Computed values

* Ag2Au5Fe (space group I4/mmm): r2SCAN+rVV10 N(E) within ~0.2 eV of E_F 0.323 states/eV per atom, spin polarization around the Fermi energy -18.33 %, largest single-site spin moment (m_max) 3.424 μ_B, orbital part of the moment on the most strongly magnetic element 0.031 μ_B
* PbRb2Cl4 (space group C2/m): WC average volume per atom 31.5 Å³ per atom